Q: What does r²SCAN+rVV10 give for C3H8Cl5N2NaO2Os in P-1?
A: The E_form is -0.7 eV per atom.